Computed values

[HSE12s] BiLiF4 (I4_1/amd, #141) (remark: without LO-TO splitting): highest zone-center phonon = 467 cm-1
[DFT-PBEsol] Ni2Ag4Ti2B (I4/mmm, #139) (remark: without LO-TO splitting): highest zone-center phonon = 652 cm-1